Computed values

With LDA, we obtain for a neutral vacancy on the Tl sublattice (VTl) in rhombohedral thallium tin trichloride in R-3, no. 148 (30-atom supercell, elemental reference states) (remark: doubtful: it includes the strain energy of another functional's geometry) an E_form of 2.29 eV. With MACE-MPA-0 (machine-learned potential), we obtain for a neutral P-on-Sb antisite (next to 3 Ga and 1 In) in In2Ga3P3Sb2 in Cm (30-atom cell, from the pure elements) an E_form of -0.58 eV. Calculations on a neutral Ni-on-Ge antisite (6-fold site) in Y3Ni7Ge4 in C2/m (28-atom cell, from the pure elements) with LDA (remark: doubtful: it includes the strain energy of another functional's geometry) yield an E_form of 1.45 eV. Calculations on neutral antisite As on the Tl sublattice (AsTl) (next to 1 Ag, 1 As, 6 Se and 2 Tl) in triclinic AgTl2AsSe4 in P1, no. 1 (32-atom supercell, elemental reference states) with MACE-MPA-0 (machine-learned potential) yield an E_form of 1.20 eV. Calculations on a neutral O vacancy (4-fold site) in Cs2U2O7 in C2/m (33-atom cell, from the pure elements) with r²SCAN (remark: doubtful: it includes the strain energy of another functional's geometry) yield an E_form of 3.90 eV. Calculations on a neutral vacancy on the N sublattice (VN) (site 2 of 2) in triclinic In6N2PAs3 in P1, no. 1 (24-atom supercell, elemental reference states) with MACE-MPA-0 (machine-learned potential) yield an E_form of 0.29 eV. Calculations on a neutral vacancy on the Ge sublattice (VGe) (site 1 of 4) in monoclinic Sn3Ge4S3Te4 in Cm, no. 8 (42-atom supercell, elemental reference states) with r²SCAN yield an E_form of 0.07 eV. With LDA, we obtain for a neutral vacancy on the Ag sublattice (VAg) (site 2 of 9) in monoclinic Ag9Cu3Sn4 in Pm, no. 6 (32-atom supercell, elemental reference states) (remark: doubtful: it includes the strain energy of another functional's geometry) an E_form of 0.66 eV. Calculations on a neutral vacancy on the Hf sublattice (VHf) (site 3 of 5) in monoclinic Hf5ZrN4O6 in Cm, no. 8 (32-atom supercell, elemental reference states) with HSE06 (remark: doubtful: it includes the strain energy of another functional's geometry) yield an E_form of 14.44 eV. Calculations on neutral interstitial O (O_i) in trigonal HfZrSSe3 in P3m1, no. 156 (48-atom supercell, elemental reference states) with r²SCAN+D3(BJ) yield an E_form of -1.49 eV. With PBEsol, we obtain for a neutral vacancy on the Sn sublattice (VSn) (site 2 of 3) in monoclinic Mg4Pd2Sn5 in P2/m, no. 10 (33-atom supercell, elemental reference states) (remark: doubtful) an E_form of 0.82 eV. With PET-OMAD-S (machine-learned potential), we obtain for a neutral Sr vacancy in BaSrPt in P3m1 (27-atom cell, from the pure elements) an E_form of 2.36 eV.